Computed values

We ran r²SCAN on ReCoO₄ (Cmmm, no. 65) and found that its formation energy is -1.52 eV per atom.

We ran r²SCAN on Bi₄CdMg₅ (R3m, no. 160) and found that its formation energy is -0.25 eV per atom.

We ran r²SCAN+rVV10 on HoCuF4 (Cmmm) and found that its formation energy is -3.32 eV per atom.

Experiment gives Co9Se8 (Fm-3m) a formation enthalpy of -617.6 kJ/mol (298.15 K, direct synthesis calorimetry). When Co₉Se₈ (Fm3̄m, no. 225) is calculated with r²SCAN, the formation energy is -0.20 eV per atom.

When AlFe₄Ti₃ (I4/mmm, no. 139) is calculated with r²SCAN, the formation energy is -0.25 eV per atom.

We ran HSE06 on Ba9Hf7O21(OH)4 (P1) and found that its formation energy is -3.08 eV per atom.

When SiPH₆Br (R3, no. 146) is calculated with r²SCAN+D4, the formation energy is -0.14 eV per atom.

We ran r²SCAN on LuPmO₃ (Cm, no. 8) and found that its formation energy is -3.74 eV per atom.